DFT results

compound, case, functional, remark, result
Ti solute at a Σ7 (111) twist boundary in fcc Cu, one solute atom per 1.16 nm², RPBE, the same calculation in r2SCAN missed its lab check, energy change on moving the solute from a substitutional site in bulk Cu to the most stable segregation site -0.17 eV
interfacial Ni in the Cu(111)/Ti-TiN(111) coincidence interface (Ti-terminated TiN), "most stable interstitial site, one solute atom per 0.66 nm², matched at 4:3 surface cells, rotated by 30°, TiN strained by -2.4% and -2.4%", DFT (r2SCAN), "not checked against measurements; an idealized interface, with no sites tried inside the TiN", "solute binding energy relative to a substitutional site in bulk Cu, negative if bound 0.78 eV"
Ni at the coincidence interface of Cu(111) with N-terminated WC-type TaN(0001), "one solute atom per 0.66 nm², matched at 4:3 surface cells, rotated by 30°, TaN strained by -0.6% and -0.6%", DFT-PBEsol, "not checked against measurements; an idealized interface, with no sites tried inside the TaN", energy change on moving the solute from a substitutional site in bulk Cu to the most stable segregation site -0.16 eV
"interfacial Zr in the Cu(111)/SiO₂(0001) coincidence interface (crystalline SiO₂, α-quartz structure, O-terminated)", "one solute atom per 0.66 nm², matched at 4:1 surface cells, rotated by 0°, SiO2 strained by 2.8% and 2.8%", DFT (r2SCAN), "not checked against measurements; an idealized interface, with no sites tried inside the SiO2", energy change on moving the solute from a substitutional site in bulk Cu to the most stable segregation site -4.36 eV